{"formula": "CrRh₃", "sg": "Pm3̄m, No. 221", "case": "uniaxial [111] strain of +3.6%, laterally clamped", "xc": "PBEsol", "density of states within about 0.2 eV of the Fermi level [states/eV per atom]": 0.978, "mean Fermi velocity [10⁵ m/s]": 4.678, "spin polarisation near the Fermi level [%]": 37.52, "largest spin moment on one atom [μB]": 1.815, "energy relative to the unstrained cell [meV/atom]": 27.03, "uniaxial stress, positive in tension [GPa]": 17.67}
{"formula": "FePdPt₆", "sg": "Pmm2, No. 25", "xc": "HSE06", "density of states within about 0.2 eV of the Fermi level [states/eV per atom]": 0.636, "spin polarisation near the Fermi level [%]": -40.60, "largest spin moment on one atom [μB]": 3.686}
{"formula": "MnPd₃Zn₄", "sg": "P4/mmm, No. 123", "xc": "PBEsol", "density of states within about 0.2 eV of the Fermi level [states/eV per atom]": 0.401, "spin polarisation near the Fermi level [%]": -15.96, "largest spin moment on one atom [μB]": 2.924}
{"formula": "CSn₇", "sg": "Pmm2, No. 25", "xc": "MS0", "density of states within about 0.2 eV of the Fermi level [states/eV per atom]": 0.198}
{"formula": "Hf₄MoNb₄", "sg": "I4/mmm, No. 139", "case": "uniaxially strained by +2.4% along [100]", "xc": "LDA", "density of states within about 0.2 eV of the Fermi level [states/eV per atom]": 1.488}
{"formula": "YPd5Se", "sg": "P4/mmm", "case": "+1.5% uniaxial strain along [001]", "xc": "r2SCAN", "density of states within about 0.2 eV of the Fermi level [states/eV per atom]": 0.475, "energy relative to the unstrained cell [meV/atom]": 0.885, "uniaxial stress, positive in tension [GPa]": 1.162}
{"formula": "GeP₂Zn", "sg": "R3m, No. 160", "xc": "M11-L", "density of states within about 0.2 eV of the Fermi level [states/eV per atom]": 0.084}
{"formula": "Co₃IrMo₄", "sg": "Pmm2, No. 25", "case": "pressure: 6 GPa", "xc": "LDA", "density of states within about 0.2 eV of the Fermi level [states/eV per atom]": 0.919}
{"formula": "MnSe₃V", "sg": "P2₁/m, No. 11", "case": "under biaxial strain of +0.75% in the (001) plane", "xc": "r²SCAN+rVV10", "density of states within about 0.2 eV of the Fermi level [states/eV per atom]": 0.352, "largest spin moment on one atom [μB]": 3.813, "energy relative to the unstrained cell [meV/atom]": 0.556, "mean in-plane stress, positive in tension [GPa]": 0.603}
{"formula": "C₂FeY₂", "sg": "C2/m, No. 12", "case": "magnetic ordering: ferromagnetic", "xc": "TM", "density of states within about 0.2 eV of the Fermi level [states/eV per atom]": 0.567, "spin polarisation near the Fermi level [%]": 8.67, "largest spin moment on one atom [μB]": 0.780}
{"formula": "Nb₄P₅", "sg": "I4/m, No. 87", "xc": "rSCAN", "density of states within about 0.2 eV of the Fermi level [states/eV per atom]": 0.520}
{"formula": "CoFe₃Pt₄", "sg": "C2/m, No. 12", "xc": "r²SCAN-L", "density of states within about 0.2 eV of the Fermi level [states/eV per atom]": 0.545, "spin polarisation near the Fermi level [%]": -34.14, "largest spin moment on one atom [μB]": 3.027}
{"formula": "Ag₄Au₅Zn", "sg": "P2/m, No. 10", "case": "uniaxial [100] strain of +1%, laterally clamped", "xc": "WC", "density of states within about 0.2 eV of the Fermi level [states/eV per atom]": 0.272}
{"formula": "AgCu₂", "sg": "I4/mmm, No. 139", "xc": "LDA", "density of states within about 0.2 eV of the Fermi level [states/eV per atom]": 0.285, "mean Fermi velocity [10⁵ m/s]": 10.26}
{"formula": "TaPt2Se4Te2", "sg": "Cm", "xc": "r²SCAN+rVV10", "remark": "doubtful: the average over energy may be far from the value at the Fermi level itself, and can even change the other way", "density of states within about 0.2 eV of the Fermi level [states/eV per atom]": 0.450}
{"formula": "MoS₂Se₂Ta", "case": "nanosheet, uniaxial strain of +1% parallel to the shortest primitive vector", "xc": "r²SCAN+rVV10", "density of states within about 0.2 eV of the Fermi level [states/eV per atom]": 0.437}
{"formula": "Si₆V₂W", "sg": "C222, No. 21", "case": "uniaxially strained by -2% along [001]", "xc": "LDA", "density of states within about 0.2 eV of the Fermi level [states/eV per atom]": 0.409}
{"formula": "CoCuRhW", "sg": "F4̄3m, No. 216", "case": "constrained to the NbRhCoCu lattice", "xc": "r2SCAN", "density of states within about 0.2 eV of the Fermi level [states/eV per atom]": 0.636, "mean Fermi velocity [10⁵ m/s]": 2.469, "spin polarisation near the Fermi level [%]": 68.13, "shear modulus (Hill average) [GPa]": 41.73, "Young's modulus (Hill average) [GPa]": 117.9, "elastic constant C11 [GPa]": 234.7}
{"formula": "Hf₂NOZr₆", "sg": "Fm3̄m, No. 225", "case": "uniaxially strained by +0.5% along [110]", "xc": "AM05", "density of states within about 0.2 eV of the Fermi level [states/eV per atom]": 0.793}
{"formula": "Pd₂V₅", "sg": "I4/mmm, No. 139", "xc": "mBEEF", "density of states within about 0.2 eV of the Fermi level [states/eV per atom]": 0.985}
{"formula": "AuIr₃", "sg": "P4/mmm, No. 123", "xc": "LDA", "density of states within about 0.2 eV of the Fermi level [states/eV per atom]": 0.803, "mean Fermi velocity [10⁵ m/s]": 5.249}
{"formula": "Nb₂SeTe₅Zr", "sg": "P3m1, No. 156", "xc": "vdW-DF3-opt2", "density of states within about 0.2 eV of the Fermi level [states/eV per atom]": 0.662}
{"formula": "Fe₆InSi", "sg": "R3̄m, No. 166", "case": "magnetic ordering: ferromagnetic", "xc": "PBEsol", "density of states within about 0.2 eV of the Fermi level [states/eV per atom]": 0.805, "spin polarisation near the Fermi level [%]": -31.16, "largest spin moment on one atom [μB]": 2.423}
{"formula": "Ga₃Nb₂", "sg": "P1̄, No. 2", "xc": "PBEsol", "remark": "doubtful: it relaxed to a cell whose proportions differ from the given one's by over 8%", "density of states within about 0.2 eV of the Fermi level [states/eV per atom]": 0.409}
{"formula": "AlLaO", "sg": "P4/nmm, No. 129", "case": "under biaxial strain of +2% in the (001) plane", "xc": "rSCAN", "density of states within about 0.2 eV of the Fermi level [states/eV per atom]": 0.495}
{"formula": "Nb₃Ru₂Si₄Ta", "sg": "Cm, No. 8", "xc": "HSE06", "density of states within about 0.2 eV of the Fermi level [states/eV per atom]": 0.453}
{"formula": "Al₃Au₇", "sg": "C2/m, No. 12", "xc": "PBEsol", "density of states within about 0.2 eV of the Fermi level [states/eV per atom]": 0.251}
{"formula": "BiSbW", "sg": "I4/mmm, No. 139", "xc": "rev-vdW-DF2", "density of states within about 0.2 eV of the Fermi level [states/eV per atom]": 0.492}
{"formula": "SeTeZr", "sg": "P3m1, No. 156", "xc": "LAK", "density of states within about 0.2 eV of the Fermi level [states/eV per atom]": 0.188}
{"formula": "Pd₃Sc₂Y", "sg": "P4/mmm, No. 123", "case": "pressure: 2.5 GPa", "xc": "r2SCAN", "density of states within about 0.2 eV of the Fermi level [states/eV per atom]": 0.599}
{"formula": "SbGa3P4", "sg": "P3m1", "xc": "r2SCAN", "density of states within about 0.2 eV of the Fermi level [states/eV per atom]": 0.280}
{"formula": "MnNi₃Pt", "sg": "I4mm, No. 107", "xc": "r2SCAN", "remark": "not the ground state", "density of states within about 0.2 eV of the Fermi level [states/eV per atom]": 0.633, "spin polarisation near the Fermi level [%]": -54.04, "largest spin moment on one atom [μB]": 3.825}